- CaZn2Sc11S10 [P4/nmm]: r²SCAN bulk modulus B_0 93 GPa
- Sc₂BiSb [R-3m]: r²SCAN+rVV10 bulk modulus B_0 69 GPa
- AlZrTe [P4/nmm]: r²SCAN bulk modulus B_0 86 GPa
- CsNiV₃O₉ [P-6c2]: GGA-PBEsol bulk modulus B_0 51 GPa
- MgZn₅O₆ [C2/m]: r²SCAN bulk modulus B_0 188 GPa
- In₃Al₃SiS₈ [P222]: r²SCAN+rVV10 bulk modulus B_0 34 GPa
- RbBaTaO₄ [P4/nmm]: r²SCAN bulk modulus B_0 91 GPa
- Ti₃O₄ [C2/m]: r²SCAN+U bulk modulus B_0 153 GPa
- NaFeB2O5 [P-1]: r²SCAN bulk modulus B_0 105 GPa
- CaPt8Zn23 [P4/mmm]: GGA-PBEsol bulk modulus B_0 142 GPa
- pseudobrookite iron(III) titanate: r²SCAN+U bulk modulus B_0 189 GPa
- GdBeScO₄ [Pnma]: r²SCAN bulk modulus B_0 173 GPa
- LaSiO₂N [C2/c]: r²SCAN bulk modulus B_0 127 GPa
- CsTiTa₂S₆ [P-62m]: r²SCAN bulk modulus B_0 39 GPa
- LiSnP [R3m]: r²SCAN+rVV10 bulk modulus B_0 34 GPa
- W4O11Te2 [I4/mmm]: r²SCAN bulk modulus B_0 117 GPa
- Ti3GaO [Cmcm]: r²SCAN bulk modulus B_0 166 GPa
- Sc₃W₂Si₄ [Pnma]: r²SCAN bulk modulus B_0 157 GPa
- Gd₂YO₃ClF₂ [P-3m1]: r²SCAN+rVV10 bulk modulus B_0 72 GPa
- B2 MgAg: r²SCAN bulk modulus B_0 71 GPa [experiment: bulk modulus = 66 GPa]
- La₈Mo₇O₂₄ [P-1]: r²SCAN+U bulk modulus B_0 151 GPa
- La2Pd2Bi [P4/mbm]: r²SCAN bulk modulus B_0 76 GPa
- NaNbTe2 [P21/m]: r²SCAN+rVV10 bulk modulus B_0 50 GPa
- Au₃InO₆ [C2/m]: r²SCAN bulk modulus B_0 80 GPa
- ZnSc₃GaAl₂O₁₀ [Cm]: r²SCAN bulk modulus B_0 187 GPa
- CeB₂ [P6/mmm]: r²SCAN bulk modulus B_0 153 GPa
- CuVO3 [R3c]: r²SCAN+U bulk modulus B_0 139 GPa
- Cs₃Ga₁₃As₁₀ [Pm-3]: r²SCAN+rVV10 bulk modulus B_0 56 GPa
- CsMgSb [P4/nmm]: r²SCAN bulk modulus B_0 19 GPa
- NaLa₂CoZnB [P4/nmm]: r²SCAN+rVV10 bulk modulus B_0 33 GPa
- SrMnTeO6 [P312]: r²SCAN bulk modulus B_0 110 GPa
- Ba4GeSi [P4/mmm]: r²SCAN bulk modulus B_0 22 GPa